{"formula": "melt-quenched amorphous InGaZnO4 (quench rate 3 K/ps)", "case": "O atom (bonded to 2 In, 1 Ga and 1 Zn; 3.12 Å from the defect) at an O vacancy holding one H (charge -1; as H on metal; the missing O was bonded to 1 In, 1 Ga and 1 Zn; nearest metals In at 1.7 Å, Ga at 1.8 Å, Zn at 2.1 Å, Zn at 2.8 Å and Ga at 3.1 Å)", "xc": "r2SCAN", "remark": "such values missed their lab check; a learned potential made the glass; metals trap two of the electrons, and in HSE06 such forms are almost never as stable as charge +1", "quadrupole coupling C_Q of ¹⁷O [MHz]": -2.26, "field-gradient asymmetry η": 0.43}
{"formula": "In-Ga-Zn oxide (amorphous, 1:1:4 metal atomic ratio)", "case": "O atom (bonded to 1 In, 1 Ga and 1 Zn; to 2 In, 1 Ga and 1 Zn without the defect; 2.28 Å from the defect) at an O vacancy (charge +2; the missing O was bonded to 1 In, 1 Ga and 2 Zn; nearest metals Zn at 1.7 Å, Zn at 2.1 Å, Ga at 2.3 Å, In at 2.7 Å and Zn at 3.1 Å)", "xc": "LAK on r²SCAN geometries", "remark": "such values missed their lab check; a learned potential made the glass; the sign means little, as η is near 1", "quadrupole coupling C_Q of ¹⁷O [MHz]": -3.39}
{"formula": "In-Ga-Zn oxide (amorphous, 3:2:1 metal atomic ratio)", "case": "O atom (bonded to 3 In; 2.71 Å from the defect) at interstitial H (charge +1; as a hydroxyl; nearest metals Zn at 2.4 Å, Ga at 2.5 Å, In at 2.6 Å, In at 2.9 Å and Ga at 3.0 Å)", "xc": "LAK on r²SCAN geometries", "remark": "such values missed their lab check; a learned potential made the glass", "quadrupole coupling C_Q of ¹⁷O [MHz]": 4.97}
{"formula": "In-Ga-Zn oxide (amorphous, 1:4:1 metal atomic ratio)", "case": "O atom (bonded to 1 In and 2 Ga; 2.06 Å from the defect) at interstitial H (charge +1; as a hydroxyl; nearest metals Ga at 2.5 Å, Ga at 2.5 Å, Ga at 2.7 Å, Ga at 2.7 Å and Ga at 2.8 Å)", "xc": "HSE06 on r²SCAN geometries", "remark": "such values missed their lab check; a learned potential made the glass", "quadrupole coupling C_Q of ¹⁷O [MHz]": -4.73}
{"formula": "amorphous In-Zn-O with In:Zn = 5:1", "case": "O atom (bonded to 4 In; 3.12 Å from the defect) at interstitial H (charge -1; as a hydroxyl; nearest metals In at 2.5 Å, In at 2.6 Å, In at 2.6 Å, In at 2.7 Å and In at 3.0 Å)", "xc": "r2SCAN", "remark": "such values missed their lab check; a learned potential made the glass; it may ionize in a larger cell; metals trap two of the electrons, and in HSE06 such forms are almost never as stable as charge +1; includes a lasting rearrangement of the glass", "quadrupole coupling C_Q of ¹⁷O [MHz]": 3.82, "field-gradient asymmetry η": 0.13}
{"formula": "amorphous In-Ga-O with In:Ga = 3:1", "case": "O atom (bonded to 3 In; to 4 In without the defect; 3.12 Å from the defect) at interstitial H (charge -1; as H on metal; nearest metals In at 1.7 Å, Ga at 2.3 Å, In at 3.0 Å, Ga at 3.2 Å and Ga at 3.2 Å)", "xc": "LAK on r²SCAN geometries", "remark": "such values missed their lab check; a learned potential made the glass; the structure isn't a minimum in HSE06; usually not the lowest form at this charge; includes a lasting rearrangement of the glass", "quadrupole coupling C_Q of ¹⁷O [MHz]": 2.73}
{"formula": "In-Ga-Zn oxide (amorphous, 4:1:1 metal atomic ratio)", "case": "O atom (bonded to 2 In and 1 Ga; 3.83 Å from the defect) at interstitial H (charge -1; as H on metal; nearest metals In at 1.9 Å, In at 2.0 Å, Ga at 2.8 Å, In at 3.0 Å and In at 3.1 Å)", "xc": "r2SCAN", "remark": "such values missed their lab check; a learned potential made the glass; usually not the lowest form at this charge", "quadrupole coupling C_Q of ¹⁷O [MHz]": 5.35, "field-gradient asymmetry η": 0.34}
{"formula": "In-Ga-Zn oxide (amorphous, 1:3:2 metal atomic ratio)", "case": "O atom (bonded to 2 Ga and 2 Zn at 1.91 to 2.17 Å), undefected host, quenched structure no. 3", "xc": "HSE06 on r²SCAN geometries", "remark": "such values missed their lab check; a learned potential made the glass; the sign means little, as η is near 1", "quadrupole coupling C_Q of ¹⁷O [MHz]": 3.12}
{"formula": "amorphous In-Zn oxide (In:Zn = 2:1)", "case": "O atom (bonded to 3 In; 3.88 Å from the defect) at interstitial H (charge -1; as H on metal; nearest metals Zn at 1.6 Å, In at 2.1 Å, In at 3.1 Å, In at 3.6 Å and Zn at 3.6 Å)", "xc": "r2SCAN", "remark": "such values missed their lab check; a learned potential made the glass; usually not the lowest form at this charge; the sign means little, as η is near 1", "quadrupole coupling C_Q of ¹⁷O [MHz]": -4.52, "field-gradient asymmetry η": 0.97}
{"formula": "amorphous Ga-Zn-O with Ga:Zn = 5:1", "case": "O atom (bonded to 2 Ga and 1 Zn at 1.83 to 2.07 Å), undefected host, quenched structure no. 2", "xc": "HSE06 on r²SCAN geometries", "remark": "such values missed their lab check; a learned potential made the glass", "quadrupole coupling C_Q of ¹⁷O [MHz]": 5.18}
{"formula": "amorphous In-Ga-O with In:Ga = 1:2", "case": "O atom (bonded to 1 In and 2 Ga; 3.91 Å from the defect) at an O vacancy holding two H (charge +2; as one H on metal and a hydroxyl; the missing O was bonded to 4 Ga; nearest metals Ga at 1.8 Å, Ga at 2.0 Å, Ga at 2.2 Å, Ga at 2.2 Å and Ga at 3.3 Å)", "xc": "r2SCAN", "remark": "such values missed their lab check; a learned potential made the glass", "quadrupole coupling C_Q of ¹⁷O [MHz]": 4.99, "field-gradient asymmetry η": 0.38}
{"formula": "In-Ga-Zn oxide (amorphous, 3:1:2 metal atomic ratio)", "case": "O atom (bonded to 3 In and 1 Zn; 3.75 Å from the defect) at interstitial H (charge +1; as a hydroxyl; nearest metals In at 2.6 Å, In at 2.6 Å, In at 2.7 Å, In at 3.1 Å and In at 3.3 Å)", "xc": "HSE06 on r²SCAN geometries", "remark": "such values missed their lab check; a learned potential made the glass", "quadrupole coupling C_Q of ¹⁷O [MHz]": -1.64}